First-principles data

* an O vacancy with 2 N in place of 2 O beside it near the interface of amorphous SiO2 on amorphous InGaZnO4 (model 2), 0.5 Å into the amorphous InGaZnO4 from interface 2: HSE06 hybrid DFT (remark: one site in one model; a metastable level; involves a charge at which two N have bonded as N2 or its anion; the defect moves or rebonds away from this site; a nearby site is lower; a lower state of another sort isn't counted; includes a wider rearrangement of the stack; an unsure charge correction; this method missed its lab check) transition level above valence band of amorphous InGaZnO4 (+5/+4) 1.49 eV
* substitutional Fe on an Ga site near the amorphous Al₂O₃/amorphous InGaZnO₄ interface, interface 2, depth 0.4 Å into a-InGaZnO₄, 5 oxygen neighbors: HSE06 hybrid DFT (remark: one site in one model) transition level above valence band of amorphous InGaZnO4 (+1/0) 1.14 eV, transition level below conduction band of amorphous InGaZnO4 (+1/0) 1.49 eV, transition level above valence band of amorphous Al2O3 (+1/0) 1.01 eV, transition level below conduction band of amorphous Al2O3 (+1/0) 4.43 eV